First-principles data

CH2CHCH2(ads) → CH2CHCH(ads) + H(ads) on Al-terminated NiAl(100); harmonic transition-state theory on rev-vdW-DF2 (remark: this method missed its lab check on barriers); log10 k_fwd (s⁻¹) at 200 °C 1.6; log10 k_fwd (s⁻¹) at 300 °C 3.7; log10 k_fwd (s⁻¹) at 400 °C 5.2; log10 of the site-normalized backward rate constant in s⁻¹ at unit coverages, 300 °C 2.6
α-cristobalite SiO2(101) surface with 4.9 single silanol groups per nm², band of the antisymmetric C-H stretch of CH3 bonded to Al (2 modes per cell) at the reacting site after the step O-SiMe3* + AlMe2(OiPr) → O-AlMe(OiPr)* + SiMe4 (earlier: SiMe3(NMe2) binds at O-H and loses NMe2 as HNMe2), 1.6 nm² surface cell; r2SCAN+rVV10 (remark: such values missed their lab check in r2SCAN+rVV10; the product may have lower forms); intensity-weighted band centre (harmonic) 3077 cm⁻¹; anharmonic wavenumber ν̃_anh (Morse approximation) 2949 cm⁻¹; harmonic frequency of the deuterated isotopologue (D replacing H) 2274 cm⁻¹
hexagonal Os (P63/mmc), Zn_{Os} center; DFT (r2SCAN) (remark: not checked against measurements); E_sol(Zn) vs. bulk Zn 1.16 eV
a-In–Ga–Zn–O with cation ratio In:Ga:Zn = 1:3:6, O atom (neighbours Zn at 1.87 Å (which has 4 O), Zn at 1.97 Å (4 O), Zn at 2.03 Å (4 O), In at 2.23 Å (5 O); 3.72 Å from the defect) at an O vacancy (charge +2; the missing O was bonded to 1 In and 3 Zn; nearest metals Zn at 2.0 Å, Zn at 2.0 Å, In at 2.4 Å, Zn at 2.5 Å and Zn at 2.9 Å); r2SCAN ΔSCF (remark: not checked against measurements; a learned potential made the glass; without the cell's charged background, about 0.2 eV higher per unit of positive charge); oxygen 1s core-level binding energy minus its mean value in the film without defects 0.09 eV
2H-MoSe2 (P63/mmc) with Cl on 2.08% of the Se sites (6.7×10²⁰ cm⁻³), bulk layered crystal, periodic array of neutral dopants, at the undoped r2SCAN+rVV10 lattice, site symmetry 3m, no spin-orbit coupling; r2SCAN on r2SCAN+rVV10 geometries (remark: the same calculation in HSE06 missed its lab check; another form is close in energy, and other methods may prefer it); m_opt,∥c (undoped host, RBA, matched electron concentration) 0.611 mₑ; in-plane (⊥ c) electron optical mass for the rigid-band host at equal carrier concentration 0.715 mₑ
Si(100)-2×1 fully terminated by H–Si–Si–H dimers, reaction Si-H* + Mg(EtCp)2 → Si-Mg(EtCp)* + EtCpH (ligand exchange on a hydrogen-ended surface), cell area 1.18 nm²; r2SCAN+rVV10; ZPE contribution to E_a (from the adsorbed state) -0.07 eV; ΔZPE (separated reactants → transition state) -0.08 eV; ΔE_ZPE for reactant adsorption before reaction -0.01 eV; ZPE correction to the reaction energy from separated reactants to separated products 0.06 eV
ordered Hf0.5Zr0.5O2 (Pc), (W_{Hf} + O_{i}) complex, polar orthorhombic phase, Hf and Zr in alternate (001) planes, charge 0, at a 3-fold site of O, C1 symmetry, atom: the defect's O, with 1 W, 7 O and 2 Zr as neighbours; DFT (r2SCAN); on-site IFC along the stiffest principal axis (rest of the lattice fixed) 30.6 eV/Å²; middle eigenvalue of the on-site force-constant matrix with all other atoms held fixed 9.69 eV/Å²; self-force constant along the softest principal axis with the rest of the lattice frozen 7.49 eV/Å²
O-site N with added H close to the a-SiO2/a-InGaZnO4 interface, 1.1 Å into the a-InGaZnO4 from interface 2; TASK (remark: one site in one model; shallow levels aren't counted; the passivant doesn't stay bonded at the defect; includes a wider rearrangement of the stack; a more oxidized form may be more stable; a charge that is stable in HSE06 wasn't tried in r2SCAN); equilibrium trap charge state with E_F at E_v of a-InGaZnO4 6 e; most stable charge state when E_F lies at the CBM of a-InGaZnO4 0.00 e
P on Si's site with added H near the interface of nitrided SiO2 on the polar faces of 4H-SiC, Si-face 4H-SiC(0001)/nitrided SiO2 interface 1, 3.3 Å on the 4H-SiC side; hybrid DFT (HSE06) (remark: one site in one model; the passivant doesn't stay bonded at the defect; this method missed its lab check); ε(+1/0) − E_VBM, 4H-SiC 1.49 eV
clean RuAl(110) surface, ordered monolayer of the carboxylic acid C8H8O2 (R-COOH → RCOO* + ½ H2, R = benzyl), coverage 3.19 molecules nm⁻², 2 per surface cell; rev-vdW-DF2 (remark: this kind of calculation missed its lab check; r2SCAN+rVV10's magnetism here may be an artefact; a ring has leant over, and binds through its carbons); monolayer thickness d between the uppermost atoms of the uncoated substrate and of the molecules, neglecting H 4.6 Å
the reaction Ru(C2H5)Cp(CO)2* → Ru(C2H4)Cp(CO)2* + H* on Ru(10-15) precovered with 8.9 NH per nm², 1.69 nm² cell; rev-vdW-DF2; carbon-hydrogen distance in the activated complex (bond being broken) 1.50 Å; absolute value of the transition-state imaginary frequency, frozen slab 714 cm⁻¹; total net Bader charge of the adsorbed species in the TS geometry -1.11 e; ZPE correction to the forward barrier -0.17 eV
short-circuited TiN(111)/ZrO2(001)/TiN(111) capacitor with a polar Pca2_1 film and N-terminated electrodes, film of 8 cation layers, rocksalt TiN strained to the film lattice, monodomain with sharp interfaces, P relative to cubic fluorite, layers numbered from one interface to the other in the direction of P; r2SCAN+rVV10 (remark: not checked against measurements; an electrode reconstructed); average cation charge from Bader analysis in cation layer 7 2.68 e; average cation charge from Bader analysis in cation layer 8 2.61 e
indium gallium oxide (amorphous, 2 In per 1 Ga), O atom (bonded to 3 In and 1 Ga at 1.83 to 2.26 Å) (the higher in coupling of 2 such), quenched, defect-free, sample ID 3; r2SCAN with semicore states (remark: such values missed their lab check; a learned potential made the glass); ¹⁷O NMR quadrupolar coupling parameter C_Q -1.49 MHz
bare GaAs(110), band of the antisymmetric deformation of CH3 bonded to Si (mixed with the antisymmetric deformation of CH3 bonded to N; umbrella of CH3 bonded to N; 7 modes per cell) at the reacting site after the step SiMe3(NMe2) → SiMe3* + NMe2*, 1.4 nm² surface cell; r2SCAN+rVV10 (remark: the product may have lower forms); intensity-weighted band centre (harmonic) 1432 cm⁻¹; harmonic frequency of the deuterated isotopologue (D replacing H) 1033 cm⁻¹
O_i defect in amorphous Ga-Zn oxide, cation ratio Ga:Zn = 1:1, site stable as a peroxide at charge 0, O coordinated by Ga (1.92 Å) and Ga (1.93 Å), its partner O by Zn (2.04 Å) and Zn (2.13 Å); DFT (r2SCAN) (remark: a learned potential made the glass; not checked against measurements, and a related check on crystals missed; one site in one model; may include the glass's own relaxation; includes a lasting rearrangement of the glass); charge-state transition level (2-/0) referenced to the VBM 0.30 eV
monoclinic GaInO4Zn (P2/m), (Sn_{Ga} + F_{i}) complex, ordered cation arrangement, net magnetization 1 μB (q = +1), 0 μB (q = 0); HISS (remark: one vibration describes it poorly; from an extrapolated curve; such barriers missed their lab check, and real ones can be far lower); Marcus barrier for electron capture in charge state +1 0.19 eV; classical hole capture barrier at charge 0 from the configuration coordinate diagram 0.04 eV; Marcus activation energy for hole capture by the defect in charge state 0 0.06 eV
wurtzite AlN, (O_{N} + Ti_{Al}) complex, charge -1, spin 3/2, about C1 symmetry, nucleus: Al with 4 N at 1.81 to 1.90 Å, 3.2 Å from the atom with the most spin; DD-PBE0 on HSE06 geometries (remark: the isotropic part lacks core polarization); ²⁷Al isotropic hyperfine coupling constant 12.5 MHz; axial part b of the aluminum-27 hyperfine interaction (A∥ = A_iso + 2b) 0.78 MHz
m-O2Zr, (Cl_{O} + H_{i}) complex, charge +1, spin 1/2, on the O site with 3 Zr at a mean 2.09 Å, about C1 symmetry, nucleus: Cl with 3 Zr at 2.44 to 2.64 Å and 4 O at 2.65 to 2.81 Å, part of the defect, 2.44 Å from the atom with the most spin; hybrid DFT (HSE06) (remark: this charge is never the stable one; the isotropic part lacks core polarization; in a test radical the isotropic part was over 25% off the all-electron value); chlorine-35 hyperfine interaction principal value closest to zero -1.29 MHz; ³⁵Cl principal hyperfine coupling constant of intermediate magnitude -3.33 MHz; largest-magnitude principal component of A(³⁵Cl) -4.70 MHz
layered hexagonal AlN co-doped with 8.33 cat% B and 8.33 cat% Y, held flat, zero pressure, one Al40B4Y4N48 SQS; r2SCAN+rVV10; effective coordination number (ECN) of Al 4.3; mean interatomic distance from Al to its bonded neighbors 1.936 Å; effective coordination number (ECN) of B 2.9; mean interatomic distance from B to its bonded neighbors 1.560 Å; effective coordination number (ECN) of Y 4.5; mean interatomic distance from Y to its bonded neighbors 2.185 Å
reaction SiH3CH3* → CH3* + SiH3* on Co/Si-terminated CoSi(100) precovered with 8.5 Cl per nm², supercell area of 1.17 nm²; rev-vdW-DF2 (remark: this method missed its lab check on clean surfaces' barriers; the surface itself rearranges; the saddle has no imaginary mode on a rigid slab; the layer rearranges into a higher form than its reference, and a lower one may exist); activation barrier relative to the adsorbed reactant 2.74 eV; E_a,rev (from separately adsorbed products) 1.46 eV
SiGe (space group F-43m) doped with V to 1.5×10²¹ cm⁻³ (6.25% substitution of Si), ordered alloy phase, periodic dopants in the neutral charge state, undoped r2SCAN lattice vectors, spin-orbit effects omitted; HSE06 on r2SCAN geometries (remark: not checked against measurements; its carriers are neither clearly free nor bound; the valence band edge is ill-defined); mean majority-channel V-d state energy in the valence band, E − E_VBM -1.05 eV; bottom of the majority-spin V d level in the valence band (above the valence band edge) -1.07 eV; E_top of the majority-spin V d valence-band level, E − E_VBM -1.02 eV; filling of the majority-spin V d level in the valence band 100 %; share on V of the majority-spin V d level in the valence band 39 %
the aqueous cleavage of the Ga-Sb bond of GaCl2(H2O)-SbH2 (a cluster model of GaSb) by HF, 3 further explicit waters, etchant at 1 mol/L, a path on which the metal first binds the new group; ωB97M-V/SMD//B3LYP-D4 (remark: this method missed its lab check; includes the metal's uptake of water; the metal may hold too few waters); second-intermediate free energy referenced to the free reactants (bond not yet broken, entering group other than water bonded to the metal, 25 °C) 29.3 kJ/mol
gas-phase Al(CH3CH(CH3)O)(CH3)I + HI → Al(CH3CH(CH3)O)I2 + CH4; ωB97X-D3(BJ); Al–C bond distance (reacting bond, first reactant) 1.93 Å; Al–C Mayer bond order in the first reactant (reacting bond) 1.14; Al Hirshfeld charge (first reactant) 0.55 e; length of the hydrogen–iodine bond that reacts in the second reactant 1.61 Å; MBO of the reacting H–I bond in reactant 2 0.99
the aqueous cleavage of the Al-As bond of AlCl2(H2O)-AsH2 (a cluster model of AlAs) by acid hydrolysis with H3O⁺, 3 further explicit waters, etchant at 1 mol/L, hydrolysis; r2SCAN-D4/SMD//B3LYP-D4 (remark: this method missed its lab check; includes the metal's uptake of water; the metal may hold too few waters); Gibbs free energy of the product complex relative to the separated reactants at 25 °C -84.3 kJ/mol